{"formula": "chalcopyrite BeSiAs2", "sg": "I-42d", "xc": "r²SCAN", "volume [Å³ per atom]": 19}
{"formula": "CaNiOsSi2", "sg": "I-4m2", "xc": "r²SCAN+rVV10", "volume [Å³ per atom]": 16}
{"formula": "SnPd₂Te₃Se₃", "sg": "R3", "xc": "r²SCAN+rVV10", "volume [Å³ per atom]": 24}
{"formula": "Li2CuAlSb2", "sg": "P-4m2", "xc": "HSE06", "volume [Å³ per atom]": 20}
{"formula": "Mo₂Na₂O₇", "sg": "P2₁", "xc": "r²SCAN+rVV10", "volume [Å³ per atom]": 12}
{"formula": "TlRbTe₂O₆", "sg": "R3m", "xc": "r²SCAN+rVV10", "volume [Å³ per atom]": 14}
{"formula": "Ta2Pt3S8", "sg": "Pbam", "xc": "r²SCAN", "volume [Å³ per atom]": 21}
{"formula": "PdPtS2", "sg": "P42/m", "xc": "r²SCAN", "volume [Å³ per atom]": 17}
{"formula": "Ir₃Mg₂Ge", "sg": "P3̄m1", "xc": "r²SCAN", "volume [Å³ per atom]": 14}
{"formula": "Cu₂KSb₄", "sg": "C2/c", "case": "spin polarisation off", "xc": "r²SCAN+rVV10", "volume [Å³ per atom]": 28}
{"formula": "Ir₆GeP₂", "sg": "P3̄m1", "xc": "r²SCAN", "volume [Å³ per atom]": 15}
{"formula": "ordered Ba₀.₅Sr₀.₅NiO₃", "sg": "P6̄m2", "xc": "r²SCAN+U+rVV10", "volume [Å³ per atom]": 12}